First-principles data

[r2SCAN] MoSi2 [I4/mmm], cleavage through a sheet of Mn on Mo sites in the (001) plane, C11b structure, Mn sheet of 2.44 nm⁻² or 1 per 4 primitive surface cells, uncharged cell, fracture plane between atomic layers spaced 1.33 Å, Si outermost on each face, relaxed cleaved surface carrying the Mn: vacuum work function (of the face with Mn) = 4.7 eV
[r²SCAN+rVV10 on rescaled PBEsol geometries] Co [P63/mmc], (20-23) surface, unreconstructed, terrace ending in a close pair of planes, vicinal to (10-11), lowest-energy edge termination in PBEsol, whose least coordinated atom is Co with 7 neighbours (remark: not checked against measurements): vacuum work function = 4.7 eV; vs measured: Co (phase not stated): work function = 5 eV (typical literature value)
[r2SCAN] Cu [Fm-3m], cleavage through a sheet of Sn on Cu sites in the (111) plane, Sn at the cleaved surface after relaxation, Sn areal density 2.01 nm⁻², i.e. 1 per 9 in-plane primitive cells, uncharged cell, interlayer spacing 2.06 Å at the cut: vacuum work function (of the face with Sn) = 4.7 eV